First-principles data

We ran DFT (r2SCAN) on CdSe [F-43m] (in shear on (111) along [1-10], other stresses relaxed) and found that its shear modulus (at small strain) is 10.8 GPa.
When Ga2O3 [R-3c] (corundum-type structure, in shear on (0001) along [1-100], other stresses relaxed) is calculated with DFT (r2SCAN), the shear modulus (at small strain) is 86 GPa.
We ran DFT (r2SCAN) on HfN [Fm-3m] (in shear on (110) along [1-10], other stresses relaxed) and found that its shear modulus (at small strain) is 264 GPa.
When ZrN [Fm-3m] (in shear on (001) along [100], other stresses relaxed) is calculated with DFT (r2SCAN), the shear modulus (at small strain) is 126 GPa.